Simulation summary

Calculations on a neutral Li monovacancy in lithium strontium orthosilicate (I$\bar{4}$2m) (32-atom cell) with r2SCAN yield an average outward displacement of the defect's nearest neighbors of 0.197 angstrom and a maximum host-atom displacement Δr$_{max}$ of 0.198 angstrom.